Simulation summary

[DD-r²SCANH with spin-orbit coupling] La3Lu4YO12 (Pm): DD-r2SCANH minimum direct gap minus fundamental gap = 0.00 eV
[an optimally tuned hybrid with spin-orbit coupling] Na2Li3AuS3 (C2/m, No. 12): calculated band gap = 4.20 eV